First-principles data

We ran PET-MAD-S 1.6 (machine-learned potential) on monoclinic CdLi2SiS3Te [#8] and found that its min. optical phonon freq. at Γ (imag. as negative) is 60.79 1/cm.
When monoclinic PdMoS4 [#14] is calculated with HSE06 hybrid DFT, the min. optical phonon freq. at Γ (imag. as negative) is 89.21 1/cm.
When ScCrFe2C [P4/mmm] is calculated with PET-OMat-S (machine-learned potential), the min. optical phonon freq. at Γ (imag. as negative) is 170.0 1/cm.
We ran PET-OMat-S (machine-learned potential) on orthorhombic Pb2Ba3Si2 [#71] and found that its min. optical phonon freq. at Γ (imag. as negative) is -39.62 1/cm.
We ran DFT (PBEsol) on hexagonal Y2GeC [#194] and found that its min. optical phonon freq. at Γ (imag. as negative) is 55.60 1/cm.
When hexagonal PtRh5 [#189] is calculated with PET-OMat-S (machine-learned potential), the min. optical phonon freq. at Γ (imag. as negative) is 114.1 1/cm.
We ran PET-OMat-S (machine-learned potential) on tetragonal BiGa4Nb4Sb3 [#107] and found that its min. optical phonon freq. at Γ (imag. as negative) is 62.14 1/cm.
When monoclinic CdAu2SiS3Se [#8] is calculated with DFT (PBEsol), the min. optical phonon freq. at Γ (imag. as negative) is 28.29 1/cm, the strong optical absorption onset E_onset at 10 μm⁻¹ is 2.010 eV, the R(589 nm) is 33.95 %, the index of refraction n for 589 nm light is 3.707, the index of refraction n for 193 nm light is 2.037 and the absorption index k at 193 nm is 1.805.
When orthorhombic PdCs2S2 [#71] is calculated with SevenNet-l3i5+D3(BJ) (machine-learned potential), the min. optical phonon freq. at Γ (imag. as negative) is 47.48 1/cm.
We ran MACE-MPA-0 (machine-learned potential) on orthorhombic CuInCaS3 [#63] and found that its min. optical phonon freq. at Γ (imag. as negative) is 37.16 1/cm.
When monoclinic In2Sr2O2S3 [#12] is calculated with MACE-MPA-0 (machine-learned potential), the min. optical phonon freq. at Γ (imag. as negative) is 73.85 1/cm.
When orthorhombic MgGeO3 [#61] (-1.5% biaxial strain in the (001) plane) is calculated with HSE06 hybrid DFT, the min. optical phonon freq. at Γ (imag. as negative) is 59.92 1/cm.
When trigonal GaNiCo8Nb2 [#156] is calculated with SevenNet-0 (machine-learned potential), the min. optical phonon freq. at Γ (imag. as negative) is -47.46 1/cm.
When rhombohedral Al2B2N3As [#160] is calculated with PET-OMAD-S (machine-learned potential), the min. optical phonon freq. at Γ (imag. as negative) is 117.2 1/cm.
We ran MACE-MPA-0 (machine-learned potential) on tetragonal Cu2PtSc3 [#123] and found that its min. optical phonon freq. at Γ (imag. as negative) is 73.09 1/cm.
We ran MACE-MPA-0 (machine-learned potential) on Ta2Mn4FeIr [Pm] (remark: not the ground state) and found that its min. optical phonon freq. at Γ (imag. as negative) is 78.74 1/cm.